Relaxed structures from a DFT study of these cases:
- a Ga vacancy with added 3 H near the interface of amorphous Al2O3 on β-Ga2O3(-201)
- a Ga vacancy near the interface of amorphous Al2O3 on β-Ga2O3(-201)

They can include metastable forms and reference structures, such as a clean host or a free molecule. Learned potentials proposed many of the starting structures, and made any amorphous part.

A periodic cell (Al48Ga59O162, charge -2, net moment 1 μB), relaxed in r2SCAN:
269
Lattice="10.5862 0 0 0.3246 10.5813 0 0 0 25.3893" pbc="T T T"
Al 0.46 9.935 0.036
Ga 5.968 8.685 0.125
Ga 3.678 6.661 0.226
Ga 7.83 0.146 0.421
Ga 9.882 2.248 0.353
Ga 1.694 4.233 0.459
O 3.386 4.854 0.816
O 5.453 6.938 0.772
O 7.614 9.071 1.02
O 0.992 2.661 1.082
O 0.401 5.511 1.07
O 4.766 9.958 1.101
O 9.596 0.465 1.177
O 3.887 1.913 1.244
O 6.216 4.022 1.157
O 8.392 6.13 1.16
O 6.658 1.439 1.26
O 2.607 7.699 1.283
O 10.494 8.489 1.307
O 1.851 10.428 1.318
O 8.818 3.387 1.4
Ga 6.467 5.881 2.018
Ga 4.35 3.761 2.093
Ga 2.084 1.601 2.247
Ga 8.698 8.024 2.185
Ga 3.216 9.277 2.184
Ga 1.046 7.193 2.269
Ga 5.073 0.795 2.437
Ga 7.285 2.895 2.493
Ga 9.394 4.943 2.489
Ga 10.851 10.111 2.642
O 4.948 5.312 3.113
O 7.129 7.358 3.135
O 2.767 3.216 3.155
O 3.323 0.386 3.304
O 5.518 2.533 3.328
O 9.901 6.713 3.26
O 7.682 4.633 3.361
O 2.09 6.014 3.406
O 4.311 8.174 3.384
O 1.492 8.83 3.417
O 9.262 9.445 3.443
O 0.633 1.08 3.484
O 6.484 10.243 3.48
O 8.351 1.751 3.588
O 10.54 3.911 3.559
Ga 3.796 6.493 3.961
Ga 6.002 8.529 4.014
Ga 1.67 4.355 4.092
Ga 7.808 0.095 4.176
Ga 10.023 2.258 4.186
Ga 3.214 0.522 5.186
Ga 5.397 2.662 5.203
Ga 7.584 4.765 5.226
Ga 9.76 6.883 5.15
Ga 1.388 8.954 5.283
O 4.938 0.956 5.658
O 7.107 3.069 5.732
O 9.299 5.191 5.715
O 0.873 7.255 5.704
O 3.099 9.408 5.696
O 3.677 6.597 5.84
O 4.227 3.848 5.917
O 1.501 4.479 5.942
O 6.424 5.967 5.913
O 8.623 8.066 5.946
O 5.894 8.706 5.87
O 7.714 0.259 6.003
O 2.066 1.716 5.963
O 9.888 2.385 6.02
O 10.798 10.177 5.976
Ga 4.868 5.392 6.936
Ga 4.111 8.363 6.947
Ga 0.533 1.111 7.049
Ga 8.13 2.028 7.042
Ga 2.696 3.241 7
Ga 10.305 4.131 7.019
Ga 1.909 6.235 6.961
Ga 7.059 7.497 6.969
Ga 9.265 9.579 7.043
Ga 6.293 10.496 6.96
O 5.29 7.119 7.934
O 2.53 7.782 7.905
O 4.732 9.942 7.861
O 9.335 0.772 8.026
O 6.558 1.461 7.99
O 0.929 2.897 8.019
O 8.731 3.587 8.013
O 3.125 5.015 7.963
O 0.36 5.664 8.011
O 7.471 9.232 7.996
O 1.595 0.015 8.202
O 3.752 2.165 8.179
O 5.904 4.316 8.181
O 8.109 6.411 8.175
O 10.338 8.498 8.201
Ga 3.28 0.466 8.802
Ga 5.41 2.648 8.803
Ga 7.571 4.777 8.82
Ga 9.781 6.864 8.817
Ga 1.459 8.919 8.903
Ga 3.006 5.144 9.839
Ga 5.103 7.338 9.827
Ga 9.201 0.89 9.91
Ga 0.781 3.056 9.908
Ga 7.304 9.377 9.888
O 4.024 8.692 10.234
O 0.294 1.379 10.44
O 2.499 3.486 10.389
O 4.65 5.646 10.415
O 1.616 6.28 10.373
O 6.834 7.67 10.38
O 8.994 9.808 10.435
O 5.826 0.022 10.615
O 3.123 0.733 10.616
O 8.025 2.114 10.64
O 5.296 2.819 10.644
O 1.102 9.22 10.637
O 10.199 4.263 10.652
O 7.442 4.898 10.668
O 9.601 6.975 10.655
Ga 1.351 0.21 11.649
Ga 4.513 9.901 11.565
Ga 6.438 1.534 11.654
Ga 3.51 2.405 11.685
Ga 8.64 3.667 11.666
Ga 5.665 4.554 11.716
Ga 7.846 6.658 11.705
Ga 10.131 8.728 11.686
Ga 0.199 5.836 11.774
O 1.941 1.855 12.625
O 8.457 8.205 12.628
O 4.753 1.255 12.733
O 6.91 3.313 12.743
O 4.1 3.975 12.655
O 6.303 6.076 12.71
O 2.95 9.821 12.684
O 10.687 10.282 12.711
O 1.281 4.708 12.841
O 9.05 5.385 12.795
O 0.432 7.44 12.836
O 5.622 8.906 12.795
O 7.479 0.475 12.869
O 9.671 2.604 12.871
O 3.415 6.849 12.92
Ga 9.191 0.909 13.349
Ga 0.797 3.031 13.38
Ga 2.954 5.211 13.442
Ga 5.065 7.266 13.425
Ga 7.297 9.364 13.373
Al 2.793 9.716 14.391
Al 4.657 1.206 14.505
Al 6.862 3.373 14.525
Al 9.118 5.477 14.605
Al 0.534 7.613 14.578
O 6.28 1.764 15.041
O 4.451 10.15 14.978
O 8.508 3.86 15.124
O 2.142 8.224 15.136
O 1.293 0.206 15.183
O 9.068 0.987 15.204
O 0.716 2.893 15.223
O 5.641 4.519 15.213
O 10.75 5.946 15.158
O 7.245 9.491 15.24
O 2.841 5.016 15.267
O 8.004 6.668 15.332
O 5.325 7.378 15.3
O 3.514 2.293 15.371
O 9.98 8.738 15.414
Al 6.407 6.067 15.891
Al 1.85 1.696 15.994
Al 7.303 0.645 16.096
Al 4.037 3.891 16.083
Al 5.552 9.047 16.142
Al 9.634 2.704 16.215
Al 10.504 10.338 16.153
Al 1.344 5.146 16.439
Al 8.45 8.292 16.406
Al 2.334 8.299 16.919
O 5.654 0.108 17.097
O 0.096 1.349 17.137
O 7.975 2.205 17.14
O 10.469 4.152 17.198
O 8.716 10.178 17.229
O 6.744 8.077 17.335
O 3.935 9.031 17.271
O 2.63 4.172 17.449
O 6.896 5.25 17.388
O 1.514 6.777 17.357
O 1.026 9.416 17.478
O 2.597 1.024 17.553
O 5.078 3.506 17.672
O 9.301 7.193 17.708
Al 4.085 0.127 17.908
Al 6.953 3.406 18.089
Al 1.074 0.4 18.276
Al 8.175 5.96 18.343
Al 3.8 4.116 18.721
Al 0.322 7.447 18.665
Al 7.787 0.582 18.77
Al 10.196 4.12 18.919
O 8.441 4.279 18.99
Al 6.622 8.299 19.094
O 6.601 1.934 19.197
O 10.703 5.758 19.557
O 4.345 0.447 19.671
O 4.17 5.561 19.67
O 7.463 6.825 19.716
O 2.094 7.908 19.663
O 4.92 8.346 19.719
O 7.532 9.662 19.695
O 9.123 0.704 19.883
O 0.437 2.893 19.882
O 10.287 8.593 19.925
O 1.151 0.181 19.956
O 3.474 2.951 20.017
Al 3.606 7.179 20.108
Al 5.191 2.068 20.286
Al 1.922 3.079 20.824
Al 9.036 9.628 20.842
Al 4.398 9.716 20.796
Al 10.509 1.286 20.888
Al 1.217 9.11 20.851
O 5.8 3.723 20.994
Al 5.021 5.303 21.347
Al 0.321 5.836 21.298
Al 7.978 6.508 21.38
O 1.656 4.67 21.682
O 9.231 5.25 21.836
O 4.083 6.869 21.803
O 2.903 9.442 21.781
O 8.63 8.045 21.921
O 10.586 10.254 21.917
O 5.373 1.479 21.989
O 1.569 1.833 21.963
O 0.887 7.333 22.016
O 6.404 6.244 22.077
O 5.532 9.323 22.088
O 9.486 2.218 22.239
O 8.132 10.563 22.32
Al 6.149 0.075 22.747
Al 5.599 3.141 22.775
O 4.285 4.424 22.789
Al 5.477 7.648 22.825
Al 8.885 3.747 22.894
Al 9.256 0.65 23.212
Al 2.639 4.765 23.181
O 7.19 3.704 23.5
Al 3.099 9.416 23.565
Al 1.736 1.723 23.684
Al 0.971 7.374 23.745
Al 8.62 8.293 23.671
O 6.911 7.966 23.99
O 3.053 0.536 24.113
O 2.057 3.41 24.16
O 2.189 6.14 24.222
O 9.857 7.042 24.247
O 4.264 8.163 24.19
O 1.522 8.956 24.268
O 0.236 1.027 24.36
O 5.272 2.419 24.42
O 9.754 4.152 24.4
O 9.413 9.727 24.398
O 6.198 10.5 24.503
O 8.262 1.668 24.678
Al 4.492 0.969 25.16
Al 6.825 2.878 25.159
Al 9.585 5.653 25.301

A periodic cell (Al48Ga59O162, charge -2, net moment 1 μB), relaxed in r2SCAN:
269
Lattice="10.5862 0 0 0.3246 10.5813 0 0 0 25.3893" pbc="T T T"
Al 0.463 9.936 0.036
Ga 5.969 8.681 0.128
Ga 3.676 6.658 0.227
Ga 7.832 0.142 0.423
Ga 9.877 2.25 0.354
Ga 1.69 4.235 0.457
O 3.383 4.851 0.814
O 5.452 6.935 0.776
O 7.612 9.068 1.027
O 0.988 2.662 1.076
O 0.399 5.514 1.07
O 4.767 9.951 1.105
O 9.596 0.465 1.177
O 3.887 1.906 1.24
O 6.203 4.013 1.162
O 8.386 6.129 1.165
O 6.655 1.429 1.263
O 2.607 7.698 1.284
O 10.492 8.492 1.312
O 1.853 10.427 1.314
O 8.801 3.385 1.396
Ga 6.458 5.878 2.028
Ga 4.346 3.755 2.089
Ga 2.081 1.595 2.235
Ga 8.692 8.022 2.199
Ga 3.214 9.272 2.186
Ga 1.041 7.191 2.268
Ga 5.073 0.783 2.435
Ga 7.273 2.885 2.496
Ga 9.377 4.944 2.493
Ga 10.847 10.107 2.643
O 2.763 3.208 3.142
O 4.939 5.306 3.116
O 7.119 7.358 3.15
O 3.321 0.382 3.302
O 5.508 2.513 3.339
O 9.894 6.713 3.262
O 7.659 4.628 3.354
O 2.088 6.012 3.397
O 4.307 8.174 3.397
O 1.496 8.833 3.418
O 9.258 9.446 3.449
O 0.632 1.076 3.479
O 10.534 3.904 3.539
O 6.475 10.24 3.502
O 8.343 1.744 3.588
Ga 3.789 6.489 3.964
Ga 5.994 8.527 4.039
Ga 1.665 4.349 4.071
Ga 7.803 0.091 4.191
Ga 10.018 2.254 4.173
Ga 3.195 0.524 5.176
Ga 5.382 2.631 5.215
Ga 7.55 4.756 5.218
Ga 9.755 6.87 5.161
Ga 1.385 8.954 5.284
O 4.912 0.93 5.706
O 7.089 3.055 5.731
O 9.27 5.172 5.673
O 0.875 7.253 5.689
O 3.094 9.416 5.715
O 3.68 6.603 5.842
O 4.221 3.838 5.908
O 1.498 4.467 5.911
O 6.409 5.966 5.926
O 8.612 8.059 5.948
O 5.875 8.708 5.906
O 7.697 0.248 6.018
O 2.054 1.712 5.961
O 9.874 2.372 6.006
O 10.785 10.168 5.976
Ga 4.847 5.376 6.939
Ga 4.099 8.347 6.945
Ga 0.516 1.111 7.041
Ga 8.109 2.01 7.042
Ga 2.674 3.259 6.987
Ga 10.279 4.115 6.978
Ga 1.89 6.227 6.965
Ga 7.072 7.478 6.987
Ga 6.273 10.473 7.004
Ga 9.261 9.566 7.051
O 0.306 5.649 7.899
O 2.529 7.784 7.907
O 9.326 0.767 8.026
O 6.535 1.452 8.004
O 0.919 2.896 8.001
O 8.716 3.569 7.996
O 3.114 5.022 7.95
O 5.291 7.115 7.952
O 7.467 9.226 8.015
O 4.715 9.887 7.987
O 1.568 0.003 8.195
O 3.743 2.177 8.158
O 5.902 4.318 8.183
O 8.118 6.405 8.198
O 10.321 8.473 8.207
Ga 3.225 0.517 8.778
Ga 5.393 2.66 8.805
Ga 7.58 4.763 8.82
Ga 9.827 6.813 8.845
Ga 1.425 8.891 8.905
Ga 5.185 7.24 9.824
Ga 9.222 0.914 9.91
Ga 0.781 3.097 9.889
Ga 2.895 5.241 9.85
Ga 7.341 9.381 9.908
O 1.577 6.349 10.301
O 4.086 8.677 10.301
O 0.315 1.409 10.428
O 2.508 3.508 10.361
O 4.616 5.627 10.418
O 6.847 7.686 10.411
O 9.019 9.833 10.448
O 5.849 0.025 10.629
O 3.144 0.73 10.604
O 8.046 2.139 10.637
O 5.294 2.813 10.648
O 10.185 4.285 10.624
O 1.127 9.258 10.636
O 7.426 4.902 10.665
O 9.582 7.003 10.666
Ga 1.362 0.24 11.638
Ga 6.482 1.572 11.649
Ga 0.349 5.905 11.647
Ga 3.505 2.463 11.655
Ga 8.672 3.713 11.671
Ga 5.675 4.571 11.714
Ga 7.9 6.656 11.736
Ga 10.158 8.742 11.696
Ga 4.59 10.067 11.689
O 1.963 1.877 12.616
O 8.479 8.229 12.641
O 4.752 1.236 12.726
O 6.91 3.314 12.74
O 4.117 3.988 12.666
O 6.318 6.095 12.705
O 2.971 9.834 12.676
O 10.712 10.309 12.712
O 1.307 4.74 12.819
O 9.043 5.389 12.791
O 0.448 7.462 12.836
O 5.655 8.937 12.81
O 7.501 0.502 12.87
O 9.695 2.627 12.866
O 3.463 6.895 12.919
Ga 9.216 0.936 13.348
Ga 0.821 3.069 13.367
Ga 2.974 5.255 13.424
Ga 5.107 7.292 13.44
Ga 7.335 9.389 13.387
Al 2.799 9.722 14.389
Al 4.664 1.219 14.514
Al 6.874 3.387 14.523
Al 9.131 5.489 14.585
Al 0.537 7.623 14.571
O 6.287 1.776 15.035
O 4.457 10.161 14.974
O 8.521 3.873 15.119
O 2.147 8.235 15.134
O 1.306 0.221 15.178
O 9.081 1.002 15.202
O 0.732 2.913 15.212
O 5.656 4.534 15.211
O 10.76 5.957 15.155
O 7.26 9.511 15.249
O 2.856 5.041 15.252
O 8.02 6.68 15.332
O 5.347 7.394 15.312
O 3.523 2.31 15.366
O 9.99 8.752 15.418
Al 6.426 6.077 15.893
Al 1.858 1.713 15.989
Al 7.316 0.665 16.099
Al 4.047 3.913 16.072
Al 5.566 9.062 16.15
Al 9.644 2.722 16.207
Al 10.516 10.352 16.151
Al 1.353 5.161 16.427
Al 8.463 8.302 16.41
Al 2.341 8.312 16.917
O 5.658 0.125 17.095
O 0.11 1.367 17.131
O 7.982 2.224 17.13
O 10.481 4.163 17.194
O 8.726 10.197 17.235
O 6.758 8.094 17.34
O 3.944 9.044 17.27
O 2.643 4.186 17.434
O 6.908 5.261 17.391
O 1.523 6.788 17.357
O 1.039 9.434 17.475
O 2.607 1.042 17.551
O 5.088 3.517 17.666
O 9.312 7.202 17.711
Al 4.091 0.139 17.909
Al 6.961 3.415 18.085
Al 1.085 0.416 18.274
Al 8.189 5.967 18.345
Al 3.807 4.122 18.713
Al 0.333 7.449 18.669
Al 7.793 0.583 18.776
Al 10.206 4.125 18.915
O 8.452 4.284 18.989
Al 6.63 8.303 19.099
O 6.609 1.94 19.192
O 10.711 5.761 19.557
O 4.352 0.451 19.672
O 4.175 5.563 19.669
O 7.472 6.829 19.718
O 2.1 7.912 19.663
O 4.926 8.349 19.72
O 7.538 9.667 19.701
O 9.128 0.71 19.888
O 0.445 2.897 19.879
O 10.294 8.598 19.926
O 1.157 0.188 19.954
O 3.481 2.956 20.01
Al 3.612 7.182 20.108
Al 5.199 2.072 20.284
Al 1.931 3.082 20.822
Al 1.224 9.117 20.849
Al 9.043 9.631 20.846
Al 4.404 9.72 20.796
Al 10.516 1.291 20.89
O 5.806 3.726 20.995
Al 5.025 5.305 21.346
Al 0.326 5.836 21.299
Al 7.983 6.51 21.382
O 1.663 4.671 21.681
O 9.236 5.252 21.838
O 4.087 6.871 21.802
O 2.908 9.445 21.78
O 8.635 8.047 21.924
O 10.593 10.258 21.918
O 5.38 1.481 21.987
O 1.574 1.836 21.961
O 0.89 7.333 22.017
O 6.408 6.246 22.077
O 5.537 9.324 22.088
O 9.491 2.221 22.242
O 8.137 10.565 22.322
Al 6.153 0.077 22.748
Al 5.604 3.142 22.775
O 4.289 4.424 22.788
Al 5.48 7.649 22.825
Al 8.888 3.749 22.896
Al 9.26 0.651 23.213
Al 2.643 4.765 23.181
O 7.194 3.707 23.503
Al 3.101 9.415 23.565
Al 1.737 1.723 23.683
Al 0.972 7.373 23.745
Al 8.622 8.293 23.673
O 6.914 7.965 23.993
O 3.055 0.535 24.112
O 2.058 3.41 24.159
O 2.191 6.14 24.222
O 9.858 7.043 24.25
O 4.266 8.163 24.191
O 1.524 8.955 24.268
O 0.237 1.027 24.36
O 5.277 2.417 24.419
O 9.754 4.154 24.405
O 9.414 9.727 24.401
O 6.199 10.497 24.504
O 8.261 1.666 24.68
Al 4.495 0.968 25.157
Al 6.828 2.879 25.161
Al 9.583 5.655 25.306

A periodic cell (Al48Ga59O162, charge -1), relaxed in r2SCAN:
269
Lattice="10.5862 0 0 0.3246 10.5813 0 0 0 25.3893" pbc="T T T"
Al 0.464 9.936 0.027
Ga 5.975 8.681 0.124
Ga 3.687 6.662 0.211
Ga 9.889 2.251 0.341
Ga 7.836 0.143 0.415
Ga 1.7 4.236 0.44
O 3.392 4.856 0.807
O 5.459 6.939 0.778
O 7.616 9.072 1.026
O 0.997 2.667 1.076
O 0.403 5.511 1.062
O 4.774 9.952 1.098
O 9.6 0.466 1.176
O 3.899 1.906 1.233
O 6.221 4.018 1.15
O 8.393 6.128 1.153
O 6.666 1.433 1.259
O 2.62 7.699 1.275
O 10.498 8.493 1.301
O 1.861 10.43 1.306
O 8.823 3.384 1.396
Ga 6.477 5.881 2.011
Ga 4.367 3.758 2.068
Ga 2.097 1.595 2.223
Ga 1.055 7.194 2.243
Ga 8.704 8.025 2.176
Ga 3.226 9.278 2.171
Ga 5.085 0.791 2.424
Ga 7.292 2.892 2.482
Ga 9.399 4.939 2.469
Ga 10.858 10.114 2.63
O 2.791 3.205 3.131
O 4.96 5.305 3.112
O 7.143 7.355 3.147
O 9.91 6.715 3.238
O 3.337 0.384 3.298
O 5.531 2.531 3.324
O 7.688 4.634 3.353
O 2.095 6.021 3.394
O 4.318 8.181 3.387
O 1.505 8.837 3.402
O 0.649 1.08 3.474
O 9.275 9.439 3.454
O 6.489 10.245 3.485
O 8.354 1.754 3.59
O 10.54 3.915 3.55
Ga 3.805 6.495 3.931
Ga 1.685 4.343 4.033
Ga 6.01 8.53 4.012
Ga 7.815 0.096 4.166
Ga 10.033 2.254 4.163
Ga 9.774 6.899 5.106
Ga 3.236 0.521 5.172
Ga 5.424 2.664 5.19
Ga 7.6 4.778 5.209
Ga 1.395 8.985 5.258
O 4.952 0.967 5.666
O 7.126 3.088 5.741
O 9.309 5.216 5.705
O 0.882 7.284 5.685
O 3.104 9.414 5.708
O 3.702 6.6 5.826
O 4.282 3.853 5.946
O 1.554 4.451 5.878
O 5.909 8.711 5.876
O 10.812 10.218 5.95
O 7.719 0.266 6.002
O 2.094 1.712 5.965
O 9.899 2.393 6.004
O 6.471 5.977 5.959
O 8.66 8.056 5.984
Ga 1.982 6.229 6.844
Ga 10.342 4.104 6.936
Ga 4.907 5.4 6.949
Ga 0.559 1.122 7.041
Ga 8.14 2.056 7.05
Ga 2.724 3.242 6.976
Ga 7.075 7.526 6.984
Ga 4.124 8.379 6.951
Ga 9.277 9.627 7.011
Ga 6.305 10.513 6.965
O 3.132 5.028 7.938
O 0.454 5.61 7.87
O 5.303 7.133 7.944
O 2.546 7.756 7.929
O 4.745 9.959 7.863
O 9.339 0.791 8.024
O 6.567 1.487 7.992
O 0.937 2.897 8.009
O 8.767 3.619 8.017
O 7.48 9.241 8.012
O 10.387 8.574 8.149
O 1.618 0.036 8.205
O 3.758 2.199 8.204
O 5.939 4.364 8.235
O 8.168 6.468 8.262
Ga 9.922 6.867 8.5
Ga 3.301 0.49 8.801
Ga 5.423 2.684 8.796
Ga 7.623 4.805 8.844
Ga 1.503 8.948 8.91
Ga 2.839 5.231 9.768
Ga 5.051 7.348 9.828
Ga 9.199 0.861 9.906
Ga 0.717 3.087 9.892
Ga 7.318 9.337 9.906
O 4.026 8.743 10.231
O 10.574 6.871 10.301
O 2.409 3.586 10.414
O 4.484 5.691 10.434
O 6.815 7.621 10.393
O 9.039 9.742 10.418
O 0.267 1.411 10.453
O 1.439 6.44 10.536
O 5.847 -0.001 10.624
O 3.128 0.776 10.614
O 8.002 2.084 10.636
O 5.274 2.835 10.646
O 1.135 9.305 10.639
O 10.141 4.265 10.725
O 7.415 4.936 10.703
Ga 1.379 0.258 11.645
Ga 4.523 9.921 11.585
Ga 6.42 1.515 11.664
Ga 3.481 2.428 11.661
Ga 8.587 3.624 11.671
Ga 5.566 4.535 11.694
Ga 10.229 8.797 11.726
Ga 7.626 6.615 11.834
Ga 10.744 5.742 11.965
O 8.456 8.165 12.48
O 1.939 1.86 12.625
O 4.745 1.236 12.721
O 6.89 3.307 12.738
O 4.063 3.947 12.679
O 2.954 9.833 12.692
O 10.709 10.315 12.745
O 7.49 0.428 12.849
O 8.988 5.441 12.803
O 6.152 6.03 12.77
O 5.637 8.861 12.787
O 9.642 2.605 12.896
O 1.273 4.66 12.931
O 0.354 7.437 12.871
O 3.333 6.847 12.957
Ga 9.171 0.909 13.378
Ga 0.776 2.977 13.423
Ga 7.316 9.32 13.366
Ga 2.952 5.196 13.489
Ga 4.955 7.296 13.484
Al 2.772 9.727 14.401
Al 4.644 1.196 14.502
Al 6.841 3.373 14.531
Al 9.088 5.487 14.649
Al 0.514 7.617 14.621
O 6.271 1.753 15.021
O 4.442 10.136 14.967
O 8.492 3.865 15.115
O 2.121 8.236 15.149
O 1.278 0.218 15.191
O 9.052 0.985 15.22
O 5.622 4.51 15.226
O 10.729 5.942 15.165
O 7.241 9.473 15.227
O 0.701 2.885 15.254
O 2.836 5.009 15.305
O 7.962 6.682 15.318
O 5.285 7.376 15.333
O 3.503 2.282 15.377
O 9.952 8.746 15.421
Al 6.377 6.064 15.909
Al 1.841 1.694 16.023
Al 7.281 0.652 16.108
Al 4.028 3.873 16.11
Al 9.614 2.703 16.238
Al 5.531 9.049 16.155
Al 10.488 10.34 16.173
Al 8.424 8.305 16.429
Al 1.332 5.133 16.466
Al 2.323 8.3 16.939
O 5.634 0.114 17.08
O 7.953 2.22 17.123
O 0.074 1.345 17.156
O 10.443 4.154 17.207
O 8.688 10.179 17.237
O 6.726 8.084 17.342
O 3.922 9.038 17.276
O 6.892 5.247 17.392
O 1.494 6.773 17.354
O 2.605 4.145 17.472
O 1.01 9.418 17.48
O 2.582 1.022 17.569
O 5.065 3.502 17.683
O 9.283 7.188 17.704
Al 4.074 0.129 17.918
Al 6.942 3.401 18.101
Al 1.058 0.396 18.293
Al 8.17 5.949 18.355
Al 3.785 4.107 18.738
Al 0.307 7.435 18.673
Al 7.774 0.56 18.795
Al 10.182 4.107 18.933
O 8.427 4.266 19
Al 6.608 8.285 19.108
O 6.595 1.918 19.193
O 10.685 5.75 19.557
O 4.344 0.439 19.674
O 4.161 5.555 19.672
O 7.456 6.814 19.721
O 2.084 7.896 19.652
O 4.908 8.337 19.722
O 7.522 9.648 19.707
O 9.121 0.689 19.886
O 0.432 2.879 19.881
O 10.278 8.583 19.926
O 1.148 0.166 19.967
O 3.47 2.937 20.027
Al 3.594 7.171 20.116
Al 5.187 2.059 20.289
Al 1.915 3.068 20.827
Al 4.392 9.708 20.8
Al 10.507 1.272 20.896
Al 1.21 9.094 20.857
Al 9.033 9.613 20.852
O 5.8 3.717 20.985
Al 5.02 5.296 21.345
Al 0.316 5.829 21.299
Al 7.975 6.497 21.386
O 1.652 4.664 21.675
O 9.23 5.241 21.837
O 4.077 6.859 21.807
O 2.899 9.426 21.779
O 8.628 8.034 21.923
O 10.582 10.24 21.922
O 5.376 1.472 21.988
O 1.562 1.82 21.962
O 0.887 7.329 22.009
O 6.4 6.236 22.08
O 5.526 9.315 22.092
O 9.483 2.208 22.237
O 8.13 10.55 22.321
Al 6.148 0.067 22.745
Al 5.601 3.135 22.769
O 4.287 4.414 22.784
Al 5.476 7.639 22.826
Al 8.886 3.737 22.891
Al 9.253 0.643 23.211
Al 2.641 4.761 23.171
O 7.192 3.7 23.494
Al 3.1 9.406 23.562
Al 1.739 1.714 23.68
Al 0.971 7.369 23.739
Al 8.619 8.289 23.67
O 6.912 7.96 23.991
O 3.057 0.526 24.107
O 2.062 3.403 24.15
O 2.184 6.13 24.218
O 9.858 7.039 24.241
O 4.262 8.15 24.193
O 1.522 8.949 24.265
O 0.238 1.022 24.358
O 5.277 2.413 24.414
O 9.757 4.142 24.398
O 9.411 9.724 24.401
O 6.204 10.493 24.503
O 8.265 1.666 24.675
Al 4.496 0.962 25.148
Al 6.829 2.874 25.147
Al 9.586 5.649 25.29
